Calculated properties

Crystal, Space group, System, Method, Remark, Energy of formation [eV]
AuCuAl₄, No. 66, "neutral Al antisite on the Cu site (Al_Cu), 36-atom cell, from the pure elements", PET-MAD-S 1.6 (machine-learned potential), -, 0.8
AlCu₂GaO₄, No. 164, "neutral Al vacancy (V_Al), 32-atom cell, from the pure elements", DFT (PBEsol), -, 9.6
rutile GeO₂, No. 136, "neutral interstitial H (Hᵢ), 24-atom cell, Ge-rich", DFT (PBE), -, 1.1
ordered Hf₀.₂₅Zr₀.₇₅O₂, No. 25, "neutral Hf antisite on the Zr site (Hf_Zr) (site 1 of 2), 24-atom cell, from the pure elements", SevenNet-l3i5 (machine-learned potential), -, -0.6
Hf₃TiS₄Se₄, No. 156, "neutral Se vacancy (V_Se) (site 3 of 4), 48-atom cell, from the pure elements", DFT (r2SCAN), doubtful: it includes the strain energy of another functional's geometry, 2.0
Nb₂V₂CN₃, No. 44, "neutral N vacancy (Vac_N) (next to 3 Nb and 3 V), 32-atom cell, from the pure elements", DFT (PBEsol), -, 3.5
Cu₄SnP₁₀, No. 160, "neutral P vacancy (V_P) (site 4 of 4), 30-atom cell, from the pure elements", DFT (PBEsol), -, 2.1
spinel MgCo₂O₄, -, "neutral O vacancy (V_O), 28-atom cell, from the pure elements", DFT (PBEsol), doubtful: it includes the strain energy of another functional's geometry, 3.8
Ga₄N₂PAs, No. 156, "neutral Ga vacancy (V_Ga) (next to 3 As and 1 P), 32-atom cell, from the pure elements", DFT (PBE), -, 0.8
Sn₂Si₅Ge₇, No. 44, "neutral Si antisite on the Sn site (Si_Sn), 28-atom cell, from the pure elements", DFT (PBEsol), -, -0.1
TaTi₃Si₄, No. 47, "neutral interstitial O (Oᵢ), 32-atom cell, from the pure elements", DFT (PBE), -, -1.0
NbRu₃O₈, No. 65, "neutral Ru vacancy (V_Ru) (site 1 of 2), 24-atom cell, from the pure elements", DFT (PBE), -, 2.5
4H-SiC, P63mc, "neutral C vacancy (site 2 of 2), 72-atom cell, Si-rich", DFT (r2SCAN), -, 4.5
HfZrTi2O8, P2, "neutral O vacancy (site 1 of 4), 24-atom cell, from the pure elements", rSCAN, doubtful: it includes the strain energy of another functional's geometry, 6.3
Al₃As₂Sb, No. 156, "neutral native Al interstitial (Alᵢ), 24-atom cell, from the pure elements", DFT (PBE), -, 2.5
TaNbAsP, Imm2, "neutral Nb vacancy, 36-atom cell, from the pure elements", DFT (PBE), doubtful: it includes the strain energy of another functional's geometry, 3.9